First-principles data

Formula	Space group	Case	Method	Remark	Result
substitutional Mo on the Al site at the Σ5 (310)[001] symmetric tilt grain boundary in L1₂-ordered Al3Sc	-	solute on the Al site 0.9 Å away from the interface plane, boundary area of 1.06 nm² per solute atom	DFT (r2SCAN)	not checked against measurements	segregation energy relative to a substitutional site in bulk Al3Sc (negative = favorable segregation) -1.57 eV
amorphous In-Ga-Zn-O (In:Ga:Zn = 2:3:1)	-	Ga atom (bonded to 5 O; 3.83 Å from the defect) at an O vacancy with one H 2.5 Å away (charge -1; as H on metal; the missing O was bonded to 2 Ga and 1 Zn; the metals nearest to the vacant site are Ga at 1.4 Å, Zn at 1.6 Å, Ga at 2.9 Å, Ga at 3.4 Å and Zn at 3.4 Å)	DFT (r2SCAN)	not checked against measurements; a learned potential made the glass; metals trap two of the electrons, and in HSE06 such forms are almost never as stable as charge +1; without the cell's charged background, about 0.2 eV higher per unit of positive charge; with the core hole its sign may differ	initial-state gallium 1s core-electron binding energy minus its mean value in the film without defects -0.66 eV; Ga 1s binding energy shift in the initial-state approximation, relative to the same atom without the defect -0.20 eV
CH3CH2OH adsorbed on CO-precovered Ir(111) with 7.8 CO per nm²	-	slab area 1.03 × 10⁻¹⁴ cm² per cell	r²SCAN+rVV10//rev-vdW-DF2	the same calculation in rev-vdW-DF2 missed its lab check on clean surfaces; the layer rearranges into a higher form than its reference, and a lower one may exist	adsorption energy E_ads (negative = bound) -0.81 eV; change in E_ads with respect to the pristine surface (positive = less strongly bound) 0.19 eV
a-InGaZnO4 (low density, 5.53 g/cc)	-	Zn atom (neighbours O at 1.87, 1.94, 2.09 and 2.10 Å; nearest metal Zn at 2.85 Å; 2.52 Å from the defect) at interstitial H (charge +1; as a hydroxyl; nearest metals Ga at 2.3 Å, Zn at 2.4 Å, Zn at 2.5 Å, Zn at 2.5 Å and Ga at 2.9 Å)	LAK ΔSCF on r²SCAN geometries	not checked against measurements; a learned potential made the glass; without the cell's charged background, about 0.2 eV higher per unit of positive charge	Zn 2p core-level shift (CLS) from the mean Zn binding energy in the pristine film 0.41 eV
monoclinic hafnium(IV) oxide	-	Nb_Hf-O_i associate, charge -2, spin 1/2, about C1 symmetry, nucleus: Nb with 8 O at 2.03 to 2.37 Å, part of the defect and with the most spin	hybrid DFT (HSE06)	transition-metal guests' couplings missed their lab check; the orbital term is left out, and may be large	axial part (A∥ − A_iso)/2 of the niobium-93 hyperfine tensor 99.3 MHz
amorphous Ga-Zn oxide (Ga:Zn = 1:2)	-	O atom (bonded to 1 Ga and 3 Zn; 2.99 Å from the defect) at an O vacancy holding one H (charge +1; as H on metal; the missing O was bonded to 1 Ga and 3 Zn; nearest metals Ga at 1.7 Å, Zn at 2.2 Å, Zn at 2.3 Å, Zn at 2.6 Å and Zn at 3.4 Å)	LAK on r²SCAN geometries	such values missed their lab check; a learned potential made the glass	¹⁷O quadrupolar coupling constant C_Q -3.70 MHz
trimolybdenum silicide	No. 223	vacancy-assisted Be migration, replacing molybdenum, with a molybdenum-site vacancy as its partner	DFT (r2SCAN)	not checked against measurements	impurity–vacancy binding energy (positive if attractive) 0.06 eV
hydroxylated monoclinic ZrO2(-111) surface (4.5 bridging OH/nm²)	-	C atom (bonded to 3 H and In; 1.3 Å above the adsorbate-free surface's top heavy atom) of intact adsorbed InMe3, adsorbate coverage of 0.75 per nm²	r²SCAN on r²SCAN+rVV10 geometries	a bond of the surface opens	initial-state Bader charge of C (no core hole) -0.41 e; QTAIM charge of C in the presence of the core hole, including the hole's charge -1.21 e; adsorbate Bader electron gain in the core-hole state (overstates charge transfer) 0.14
carbon	No. 227	Hf_C defect, charge -1, spin 1/2, about D2d symmetry, nucleus: C with 4 C at 1.53 to 1.55 Å, 4.38 Å from the atom with the most spin, mean of 8 alike	hybrid DFT (HSE06)	-	smallest-magnitude principal value of the ¹³C hyperfine tensor 9.17 MHz; A(¹³C) principal value (second largest in magnitude) 9.36 MHz; ¹³C hyperfine tensor eigenvalue with the largest absolute value 10.1 MHz; core-polarization contribution to the ¹³C isotropic hyperfine coupling constant 0.16 MHz
hafnium zirconate	No. 65	Ag_Hf defect	hybrid DFT (HSE06)	-	ZPL position for electron capture by a center of charge -2 2.80 eV; relaxation energy for electron capture in charge state -2 1.09 eV; mean phonon energy of the q → q − 1 electron-capture transition with q = -2 70 meV; lower bound on the HR factor for electron capture at charge -2 15.4; classical energy barrier to non-radiative electron capture by the defect in charge state -2 0.68 eV; peak emission energy E_em for electron capture at charge -2 (if radiative) 1.72 eV
3C-carborundum	No. 216	Fe_Si defect, 3C polytype, charge +2, spin 1, about Td symmetry, nucleus: Si with 4 C at 1.88 to 1.89 Å, 5.34 Å from the atom with the most spin, mean of 12 alike	DD-PBE0 on HSE06 geometries	may be spin-contaminated	Voronoi spin population of the atom 0.000 electrons
gallium mononitride	-	Fe_Ga-P_N associate, charge 0, spin 5/2, about C3v symmetry, nucleus: Ga with 3 N at 1.93 to 1.94 Å and 1 P at 2.22 Å, 3.69 Å from the atom with the most spin, mean of 3 alike	r²SCAN on HSE06 geometries	-	⁶⁹Ga quadrupolar coupling constant C_Q 2.03 MHz; Voronoi spin population of the atom 0.022 electrons
initially bare Mo(110), then modified (added Br: 1.2 per nm²)	-	recoil ejection of Br from the surface, kick along the outward normal to the Br atom, which has 3 Br-Mo bonds to the surface and is outermost, 0.84 nm² cell at 0 K	PBEsol on r²SCAN geometries	the same calculation in r2SCAN missed its lab check on differences between elements' cohesive energies	energy cost of removing a neutral bromine atom with all atomic positions fixed 4.38 eV
gaseous GeH2	-	name: germylene	G0W0@ωB97X-D3(BJ)//ωB97X-D3(BJ)	-	vertical ionization energy from occupied level 1 (counted from the HOMO, degenerate levels as one) 9.5 eV; vertical ionization energy from occupied level 2 (counted from the HOMO, degenerate levels as one) 11.7 eV; vertical ionization energy from occupied level 3 (counted from the HOMO, degenerate levels as one) 17.5 eV
low quartz (silicon(IV) oxide)	-	Hg_Si defect, charge -1, spin 1/2, about C2 symmetry, nucleus: O with 2 Si at 1.60 to 1.63 Å, 4.66 Å from the atom with the most spin, mean of 2 alike	r²SCAN on HSE06 geometries	in a test radical the isotropic part was over 25% off the all-electron value	isotropic ¹⁷O HFCC -8.76 MHz; anisotropic ¹⁷O hyperfine coupling constant b (A∥ = a + 2b) -2.28 MHz
elemental silicon	-	Al_Si-B_Si associate, total magnetic moment 1 μB for q = -1 and 0 μB for q = -2	hybrid DFT (HSE06)	the pair isn't bound at some charges	mass-weighted structural difference ΔQ = (Σ m_i ΔR_i²)^½ between charge states -1 and -2 0.95 amu^½ Å; ΔR_max between charge states -1 and -2 0.10 Å
the reaction Hf(N(CH3)2)CpN* → HfCpN* + N(CH3)2* on Hf/N-terminated HfN(100)	-	-	rev-vdW-DF2	-	Hf-N separation at the saddle point for the dissociating bond 3.47 Å; imaginary frequency of the transition state (magnitude, rigid slab) 154 cm⁻¹; q_Bader(ads) at the TS -1.19 e; zero-point energy correction to the forward activation energy -0.04 eV
the first transition state in the aqueous cleavage of the Ge-Ge bond of Ge(OH)F2-GeH3 (a cluster model of germanium) by HF	-	3 further explicit waters, etchant at 1 mol/L, associative path; at this point: Ge-F forms and H transfer	B3LYP-D4/C-PCM	-	Ge(central)–Ge(leaving) bond length 2.439 Å; unsigned wavenumber of the imaginary mode 154 cm⁻¹; interatomic distance r(Ge-F) for the developing bond 2.378 Å; angle θ between the incipient bond and the bond to the leaving group (LG) 81 deg
reactant complex of the gas-phase protolysis ScCp2Cl + HCOOH → Sc(HCOO)CpCl + CpH	-	spin singlet	PW6B95-D3(BJ)//ωB97X-D3(BJ)	not checked against measurements	ΔH(298 K) relative to separated reactants -107.3 kJ/mol
gas-phase protolysis ScCp2Cl + HI → ScCp2I + HCl	-	-	collision-limit rate theory on ωB97M-V//ωB97X-D3(BJ)	this method missed its lab check on rates; no saddle was found, and the real rate may be far lower	log10 of an upper limit on the rate constant (cm³ molecule⁻¹ s⁻¹) at 100 °C in the high-pressure limit -10.3; log10 of an upper limit on the rate constant (cm³ molecule⁻¹ s⁻¹) at 200 °C in the high-pressure limit -10.2; log10 of an upper limit on the rate constant (cm³ molecule⁻¹ s⁻¹) at 300 °C in the high-pressure limit -10.1; log10 of an upper limit on the rate constant (cm³ molecule⁻¹ s⁻¹) at 400 °C in the high-pressure limit -10.1
SiO2 on the polar planes of SiC (4H polytype)	-	Si atom (bonded to 1 O at 1.64 Å, 2 C at 1.90 to 1.98 Å and 1 Si at 2.40 Å; 1.9 Å from the defect's centre; 0.6 Å into the 4H-SiC from the interface at the Si face (0001) of 4H-SiC) at a C vacancy (charge -2; 1.3 Å into the 4H-SiC from the interface at the Si face (0001) of 4H-SiC) in a stack	HSE06 ΔSCF	atoms' shifts narrowly missed their lab check; one small model of the interface; the frozen core made Si's shifts 12% too large in test molecules	defect-induced shift in the Si 2p binding energy of the same atom -1.99 eV
reaction [Pt(C2H7NO)(H2O)2]²⁺ + C2H7NO ⇌ [Pt(C2H7NO)2]²⁺ + 2 H2O in aqueous solution	-	ligand, in any protonation state: ethanolamine	r²SCAN-D4/SMD//B3LYP-D4 with 12 explicit outer waters	the same calculation in ωB97M-V/SMD missed its lab check; the method's mean absolute error on like measurements is 2.9 log units	log stability constant (log₁₀ K) at 25 °C 10.4
gaseous SnF4(C2H4)	-	name: (ethylene)tetrafluorotin	G0W0@ωB97X-D3(BJ)//ωB97X-D3(BJ)	not checked against measurements	vertical ionization energy from occupied level 2 (counted from the HOMO, degenerate levels as one) 14.5 eV; vertical ionization energy from occupied level 3 (counted from the HOMO, degenerate levels as one) 14.8 eV; vertical ionization energy from occupied level 4 (counted from the HOMO, degenerate levels as one) 15.2 eV; vertical ionization energy from occupied level 5 (counted from the HOMO, degenerate levels as one) 16.4 eV; vertical ionization energy from occupied level 6 (counted from the HOMO, degenerate levels as one) 16.5 eV; vertical ionization energy from occupied level 7 (counted from the HOMO, degenerate levels as one) 16.6 eV
amorphous In-Ga-Zn-O (In:Ga:Zn = 1:2:1)	-	O atom (bonded to 1 In and 2 Ga at 1.84 to 2.39 Å), quenched structure 6, no defects	r²SCAN with semicore states	such values missed their lab check; a learned potential made the glass	¹⁷O quadrupolar coupling constant C_Q 5.41 MHz
diffusion of the pair of substitutional S and a vacancy on Ir sites in bulk CsCl-type IrAl	-	-	RPBE	not checked against measurements	migration energy barrier 4.12 eV
otherwise clean InP(111)A-2×2	-	reaction AsH2C(CH3)3(g) + Cl* → AsHC(CH3)3* + HCl(g) (exchange with a surface group; the molecule's H atom bonds to the surface group's Cl atom, and the rest of the molecule stays on the surface) at a surface In atom, a neighbouring P bears H, 1.80 nm² cell	rev-vdW-DF2//r²SCAN+rVV10	not checked against measurements	binding energy before reaction (negative if bound) -0.79 eV; ΔE_rxn from the separated reactants to the separated products 0.63 eV; energy of reaction from isolated reactants to adsorbed products, before any product desorbs 0.40 eV; energy required to desorb the gaseous product 0.23 eV
an antiparallel bilayer of boron phosphide in Ab Cb stacking	-	sites lettered from the bottom, anions in capitals	HSE06-D3(BJ) on r²SCAN+rVV10 geometries	not checked against measurements; sensitive to the layer spacing, which this method didn't relax	energy relative to Ab Ba stacking -54.73 meV per unit cell
TiO2 etching by aqueous HF2⁻ plus NH4⁺ (cluster Ti(OH)3-OTi(OH)3, Ti-O bond broken)	-	with 3 extra waters treated explicitly, 1 mol L⁻¹ preassembled etchant, metal first coordinates the incoming group	ωB97M-V/C-PCM//B3LYP-D4	this method missed its lab check; includes the metal's uptake of water; the metal may hold too few waters; forms with a further bridge, which can be much lower, were left out	ΔG of the reactant complex vs. separated reactants (25 °C) -3.5 kJ/mol; relative Gibbs energy of TS1 (Ti-F bond forming and H transfer, 25 °C, separated reactants taken as zero) 0.0 kJ/mol; Gibbs free energy at 25 °C of intermediate Int1 (after the metal binds a new ligand other than water, before bond cleavage) referenced to the infinitely separated reactants -40.5 kJ/mol; Gibbs energy of the Ti–F bond-forming transition state (TS2) at 25 °C measured from the reactants at infinite separation -24.1 kJ/mol; ΔG(IM2) relative to isolated reactants (bond unbroken, new metal-bound group other than H₂O, T = 25 °C) -79.0 kJ/mol; Gibbs energy ΔG of transition state 3 (hydrogen transfer step) with respect to infinitely separated reactants at 25 °C -5.5 kJ/mol
single Ir adatom at a type-A step edge (square microfacet) of Re(0001)	-	-	r²SCAN+rVV10	this method missed its lab check on metal adatoms	E_ads(step foot) relative to the gas-phase atom (negative = exothermic) -8.250 eV
Si-doped Σ13 (510)[001] symmetric tilt grain boundary in fcc Cu	-	0.98 nm² per solute atom	DFT (r2SCAN)	not checked against measurements	solute energy at the fracture surface, left in place after cleavage, relative to substitutional solution in bulk Cu (negative = segregates) -0.41 eV
cubic Y2O3	Ia-3	N on O's site, net spin 1 μB at charge 0 and 0 μB at charge -1	DFT (r2SCAN)	-	mass-weighted structural difference ΔQ = (Σ m_i ΔR_i²)^½ between charge states 0 and -1 2.09 amu^½ Å; ΔR_max between charge states 0 and -1 0.12 Å
indium gallium oxide (amorphous, 1 In per 5 Ga)	-	Ga atom (bonded to 5 O; 3.13 Å from the defect) at an O vacancy holding two H (charge +2; as one H on metal and a hydroxyl; the missing O was bonded to 1 In and 2 Ga; nearest metals Ga at 1.8 Å, Ga at 1.9 Å, In at 2.3 Å, Ga at 3.1 Å and Ga at 3.3 Å)	LAK on r²SCAN geometries	such values missed their lab check; a learned potential made the glass; the sign means little, as η is near 1	⁷¹Ga C_Q 10.1 MHz